free-standing ($\bar{1}$11) slab of monoclinic (P21/c) ZrO$_2$ with 6 cation layers, bare, doped with 2 N for O and 1 O vacancy per 44 Å² cell, dopants in the middle layers by r2SCAN+rVV10 (remark: not checked against measurements) -> mean number of cations bound to N 4, mean bond length of N 2.145 Å, mean Bader charge of N -1.69 e, shortest distance from O vacancy to N 2.24 Å, shortest distance from N to N 3.71 Å, mean change in the bond vectors far from the dopants 0.04 Å
amorphous 5:1:6 indium-gallium-zinc oxide, O atom (bonded to 4 In; 2.86 Å from the defect) at interstitial H (charge +1; as a hydroxyl; nearest metals In at 2.6 Å, In at 2.6 Å, In at 2.7 Å, In at 2.8 Å and Zn at 3.5 Å) by LAK on r2SCAN geometries (remark: such values missed their lab check; a learned potential made the glass; includes a lasting rearrangement of the glass) -> quadrupole coupling C_Q of ¹⁷O 3.77 MHz
diamond-cubic Ge (Fd$\bar{3}$m), Fe on a lattice site (Fe$_{Ge}$) by HSE (remark: a further charge may be stable; this method missed its lab check) -> highest stable charge 0.00 e
Si-Si bond oxidation by H$_2$O$_2$ in water (silicon cluster model Si(SiH$_3$)F$_2$-SiH$_3$), stepwise oxidation mechanism, 3 additional explicit waters, etchant concentration 1 mol/L by DLPNO-CCSD(T)/CBS//B3LYP-D4 plus ωB97M-V/SMD solvation (remark: this method missed its lab check) -> Gibbs energy of the reactant complex relative to the separated reactants (25 °C) 29.3 kJ/mol, Gibbs energy of the first transition state relative to the separated reactants (Si-O forms and H transfer, 25 °C) 52.6 kJ/mol, Gibbs energy of the intermediate relative to the separated reactants (adduct, 25 °C) 50.4 kJ/mol, Gibbs energy of the second transition state relative to the separated reactants (Si-O forms, Si-Si breaks, O-O breaks and H transfer, 25 °C) 70.3 kJ/mol, Gibbs energy of the product complex relative to the separated reactants (25 °C) -531.7 kJ/mol